{"formula": "hydroxylated (101) face of α-cristobalite SiO2 with 4.9 OH nm⁻² present as single silanols", "case": "band of the bend of OH bonded to Si (mixed with the Si-O stretch of OH bonded to Si; motion of the slab's own bonds; the 2nd highest in wavenumber of 3 such; one mode per cell) at the reacting site after the step Ta-O-H* + HfCl4 → Ta-O-HfCl3* + HCl (earlier: TaCl5 binds at O-H and loses Cl as HCl, then H2O replaces the grafted group's Cl with OH, releasing HCl (four times)), lateral cell size 1.6 nm²", "xc": "r2SCAN+rVV10", "remark": "such values missed their lab check in r2SCAN+rVV10; the product may have lower forms", "ω_harm [cm^-1]": 953}
{"formula": "monoclinic hafnium oxide", "case": "Cu(i)-La(Hf) pair, net magnetization 1 μB (q = +1), 0 μB (q = 0)", "xc": "r2SCAN + one-dimensional multiphonon theory with HSE06 coupling", "remark": "one vibration describes it poorly; other routes probably dominate; such values missed their lab check badly, and real capture can be far faster", "direct multiphonon electron capture cross-section at room temperature, charge state +1 [cm²]": 1.3e-20}